Calculations on the (P_C + F_C) complex in 4H-SiC (4H polytype, charge 0, C1 symmetry) with PBEsol at r2SCAN's lattice (remark: the structure may be metastable in r2SCAN) yield a fluorine–silicon bond distance in the defect center of 1.628 Å.
With RPBE at r2SCAN's lattice, we obtain for the (F_i + Pt_Si) complex in diamond cubic Si (charge +1, Cs but nearly C3v symmetry) (remark: further local modes may be missing) a length of the F–Si bond at the defect center in a supercell of 64 lattice sites with single-k-point sampling of 1.645 Å.
With r2SCAN+rVV10, we obtain for an F atom (bonded to Si of the surface) of reacted F2 (split into F (on Si) and CH3F (with CH3 from the slab, with no bond to the surface)) on amorphous SiO2 with a surface Si-CH3 density of 4.1 nm⁻² (coverage 0.69 per nm²) (remark: one small patch, and a learned potential made the glass; other products may be lower) a length of the F-Si bond to the substrate of 1.59 Å and a height h above the top non-H atom of the adsorbate-free slab of -0.9 Å.
Calculations on an F atom (in F3Si; bonded to Si, and to Al of the surface) of reacted SiF4 (split into F3Si (on Al and N) and F (on Al)) on bare AlN(10-10) surface (coverage 1.08 per nm²) with r2SCAN+rVV10 (remark: other products may be lower) yield a bond length d(F-Si) of 1.71 Å, a length of the F-Al bond to the substrate of 1.91 Å and a height h above the top non-H atom of the adsorbate-free slab of 1.6 Å.